Simulation summary

compound, symmetry, system, theory, remark, "equilibrium activation energy of diffusion by Ni vacancies, from its most stable site (Ni-rich) [eV]", "equilibrium activation energy of diffusion by Al vacancies, from its most stable site (Ni-rich) [eV]", "equilibrium activation energy of diffusion by Ni vacancies, from its most stable site (Al-rich) [eV]", "equilibrium activation energy of diffusion by Al vacancies, from its most stable site (Al-rich) [eV]"
Ni₂Al₃, "P3̄m1, no. 164", "Li impurity, element-rich limits at μi = μi(pure element) or where a vacancy formation energy reaches zero, other compounds neglected", DFT (r2SCAN), this method missed its lab check; this route is in doubt, 5.94, 2.98, 3.11, 5.47